DFT results

1. HfZrMoNi in P4mm: r2SCAN meta-GGA calculated band gap 0.00 eV